Calculated properties

Y3As2 (R-3m) by DFT-r2SCAN → volume per atom 28.0 Å3/atom